Computed values

Q: What does HSE06 give for interstitial H near the amorphous SiO2/β-Ga2O3(010) interface (0.0 Å into the β-Ga2O3 from interface 2, bonded to 1 O at charge +1, bonded to 1 Ga at charge -1, Fermi level at the VBM of β-Ga2O3, against H2 molecules) (remark: one site in one model; not checked against measurements)?
A: The formation energy (charge +1) is -5.03 eV and the formation energy (charge -1) is 3.69 eV.

Task: estimate the HISS result for F on O's site in amorphous Ga-Zn oxide (Ga:Zn = 2:1) (at an O site originally bonded to Ga at 1.82 Å, Ga at 1.95 Å, Zn at 1.98 Å, Fermi level at the conduction band minimum, against ½F2 and ½O2) (remark: a learned potential made the glass; not checked against measurements; one site in one model).
Answer: formation energy (charge +1) 0.26 eV

Task: estimate the HSE06 result for one N atom replacing one O atom in amorphous Ga-Zn oxide (Ga:Zn atomic ratio 5:1) (average over 4 sites with 2 Ga and 1 Zn in the defect anion's first shell, ε_F at the CBM, chemical potentials ½E(N2) and ½E(O2)) (remark: a learned potential made the glass; not checked against measurements, and a related check on crystals missed; a single hole may be bound too weakly).
Answer: formation energy (charge 0) 4.67 eV

Q: What does HSE06 (relaxed in HSE06) give for O_i defect in amorphous In-Ga-Zn oxide, cation ratio In:Ga:Zn = 5:1:6 (site adopting a peroxide structure at charge 0, where one O sits 1.97 and 1.99 Å from two Zn and the other 2.15 and 2.24 Å from two In, electron chemical potential at the CBM, energies relative to ½O2) (remark: a learned potential made the glass; not checked against measurements, and a related check on crystals missed; one site in one model; includes a lasting rearrangement of the glass)?
A: The formation energy (charge -2) is -0.40 eV.

Task: estimate the RPBE//rev-vdW-DF2 result for HCO on Ir(211) with 1.6 hfac nm⁻² preadsorbed (1.82 nm² cell, hfac: hexafluoroacetylacetonate) (remark: the same calculation in rev-vdW-DF2 missed its lab check on clean surfaces).
Answer: formation energy (against CH4(g), H2O(g) and H2(g)) 1.22 eV

Q: What does r2SCAN+rVV10//rev-vdW-DF2 give for CHC adsorbed on Al/Rh-terminated RhAl(110) precovered with 15.8 Al per nm² (1.01 nm² cell) (remark: the same calculation in rev-vdW-DF2 missed its lab check on clean surfaces; the surface itself rearranges; an adsorbed state may be short-lived)?
A: The formation energy (against CH4(g) and H2(g)) is 4.04 eV and the change in adsorption energy from the clean surface (positive if weaker) is 0.74 eV.

Q: What does r2SCAN+rVV10//rev-vdW-DF2 give for HCOO adsorbed on Ru(10-15) precovered with 5.9 C2H5 per nm² (1.35 nm² cell) (remark: the same calculation in rev-vdW-DF2 missed its lab check on clean surfaces; the layer rearranges into a higher form than its reference, and a lower one may exist; the layer has a lower arrangement that the search missed; the search may have missed a lower arrangement of the layer)?
A: The formation energy (against H2O(g), CH4(g) and H2(g)) is 0.90 eV and the change in adsorption energy from the clean surface (positive if weaker) is 0.81 eV.

Task: estimate the HISS result for interstitial H near the interface of amorphous Al2O3 on SnO(001) (0.0 Å into the SnO from interface 1, bonded to 1 O at charge +1, bonded to 1 Sn at charge -1, Fermi level at the VBM of SnO, against H2 molecules) (remark: one site in one model; its depth differs with its charge; not checked against measurements).
Answer: formation energy (charge +1) -1.42 eV

Q: What does HISS give for the As_Ga defect near the Al2O3/In0.5Ga0.5As(001) interface with cation termination (3.1 Å into the In0.5Ga0.5As from interface 1, the upper cation-terminated (001) face of In0.5Ga0.5As against Al2O3, at a site bonded to 4 As, Fermi level at the VBM of In0.5Ga0.5As, against grey As and α-Ga) (remark: one site in one model; a hybrid's energy for a metal is a doubtful reference; not checked against measurements)?
A: The formation energy (charge +2) is 1.39 eV and the formation energy (charge +1) is 1.78 eV.

Q: What does HISS give for Al on Zr's site near the interface of amorphous ZrO2 on amorphous Al2O3 (0.7 Å into the amorphous ZrO2 from interface 1, at a site bonded to 7 O, Fermi level at the VBM of amorphous ZrO2, against fcc Al and hcp Zr) (remark: one site in one model; includes a wider rearrangement of the stack; a hybrid's energy for a metal is a doubtful reference; not checked against measurements)?
A: The formation energy (charge +1) is 1.28 eV and the formation energy (charge -1) is 5.17 eV.

Q: What does rev-vdW-DF2 give for HfCpCl adsorbed on Si-terminated HfSi(210) (axes b < c < a) (remark: this method missed its lab check)?
A: The formation energy (against Hf(s), CH4(g), HCl(g) and H2(g)) is 1.68 eV.

Task: estimate the r2SCAN+rVV10//rev-vdW-DF2 result for Cu(CH3C(O)CHC(CH2)O) adsorbed on Al/Cu-terminated θ-CuAl2(101) (remark: the same calculation in rev-vdW-DF2 missed its lab check; some starts fell apart, so it may be short-lived).
Answer: formation energy (against Cu(s), CH4(g), H2O(g) and H2(g)) 4.76 eV

Task: estimate the HISS result for an In vacancy near the interface of Al2O3 on In-terminated InP(001) (3.5 Å into the InP from interface 1, the upper cation-terminated (001) face of InP against Al2O3, at a site bonded to 4 P, Fermi level at the VBM of InP, against tetragonal In) (remark: one site in one model; a hybrid's energy for a metal is a doubtful reference; not checked against measurements).
Answer: formation energy (charge -2) 6.45 eV and formation energy (charge -3) 7.85 eV

Q: What does HSE06 give for interstitial H near the interface of orthorhombic HfO2(100) on amorphous SiO2 (6.4 Å into the amorphous SiO2 from interface 1, bonded to 1 O at charge +1, bonded to 1 Si at charge -1, Fermi level at the VBM of orthorhombic HfO2, against H2 molecules) (remark: one site in one model; not checked against measurements)?
A: The formation energy (charge +1) is -2.43 eV.

Q: What does r2SCAN+rVV10//rev-vdW-DF2 give for Cp adsorbed on Al-terminated NiAl(100) (remark: the same calculation in rev-vdW-DF2 missed its lab check)?
A: The formation energy (against CH4(g) and H2(g)) is 4.34 eV.

Q: What does HSE06 give for interstitial O near the interface of SiO2 on Si(001) (model 2) (5.7 Å into the amorphous SiO2 from interface 2, bonded to 1 O + 1 Si at charge 0, bonded to 2 Si at charge -2, Fermi level at the VBM of Si, against O2 molecules) (remark: one site in one model; not checked against measurements)?
A: The formation energy (charge 0) is 1.61 eV, the formation energy (charge -1) is 2.60 eV and the formation energy (charge -2) is 2.99 eV.

Q: What does RPBE//rev-vdW-DF2 give for CCHCH2CHCCHC/Pt(111) (remark: the same calculation in rev-vdW-DF2 missed its lab check)?
A: The formation energy (against CH4(g) and H2(g)) is 9.65 eV.

Q: What does rev-vdW-DF2 give for atomic Ta adsorbate on Al-terminated Al3Ta(110) with a preadsorbed Ta density of 17.9 per nm² (lateral cell area: 1.4 nm²) (remark: this method missed its lab check on clean surfaces)?
A: The formation energy (against Ta(s)) is 0.22 eV and the change in adsorption energy from the clean surface (positive if weaker) is -1.98 eV.

Q: What does r2SCAN+rVV10//rev-vdW-DF2 give for Ti(CH3CH(CH3)OH)(NH2) on N/Ti-terminated TiN(100) (remark: the same calculation in rev-vdW-DF2 missed its lab check; some starts fell apart, so it may be short-lived)?
A: The formation energy (against Ti(s), CH4(g), H2O(g), NH3(g) and H2(g)) is 1.41 eV.

Q: What does HSE06 give for an O vacancy in amorphous In-Sn oxide (In:Sn = 5:1) (mean over sites, Fermi level at the conduction band minimum, against ½O2) (remark: a learned potential made the glass; not checked against measurements)?
A: The formation energy (charge +2) is 1.56 eV.

Task: estimate the optB88-vdW//rev-vdW-DF2 result for CC(O)CHC(CF2)O on the Al/Cu-terminated η2-CuAl(001) surface, with a the longest and b the shortest cell axis (remark: the same calculation in rev-vdW-DF2 missed its lab check).
Answer: formation energy (against CH4(g), H2O(g), HF(g) and H2(g)) 6.25 eV

Task: estimate the RPBE//rev-vdW-DF2 result for SiH3SiHSiH3 on Ni/Si-terminated NiSi(111) with 1.7 preadsorbed CH2CHCH2 per nm² (lateral cell area: 1.16 nm²) (remark: the same calculation in rev-vdW-DF2 missed its lab check on clean surfaces).
Answer: formation energy (against SiH4(g) and H2(g)) -0.17 eV and change in adsorption energy from the clean surface (positive if weaker) 0.13 eV

Q: What does HSE06 give for V_Ga near the interface of SiO2 on the polar faces of Al0.25Ga0.75N (5.8 Å into the Al0.25Ga0.75N from interface 1, the metal face, (0001), of Al0.25Ga0.75N against SiO2, at a site bonded to 4 N, Fermi level at the VBM of Al0.25Ga0.75N, against α-Ga) (remark: one site in one model; a hybrid's energy for a metal is a doubtful reference; not checked against measurements)?
A: The formation energy (charge 0) is 7.76 eV and the formation energy (charge -1) is 9.27 eV.

Task: estimate the rev-vdW-DF2 result for Mo(HBr)NBr3* on the Mo/N-terminated β-Mo2N(001) surface (remark: this method missed its lab check; some starts fell apart, so it may be short-lived).
Answer: formation energy (against Mo(s), HBr(g), NH3(g) and H2(g)) -5.77 eV